{"compound": "hydroxylated α-quartz SiO2(0001) (9.7 geminal silanols/nm²)", "system": "etch step (*O)SiF3 + HF(g) + MeOH(g) → *OH + CH3OH(g) + SiF4(g) (HF breaking the last Si-O back bond, with MeOH as the proton's relay; once the site has reacted with 1 HF), periodic slab with a lateral area of 1.44 nm²", "method": "rev-vdW-DF2//r2SCAN+rVV10", "remark": "not checked against measurements", "co-adsorption energy of both molecules before reaction (negative if bound) [eV]": -1.35, "reaction energy (from the separated reactants to the separated products) [eV]": -0.33, "reaction energy (from the separated reactants to the adsorbed products, before desorption) [eV]": -0.84, "desorption energy of both gaseous products [eV]": 0.51}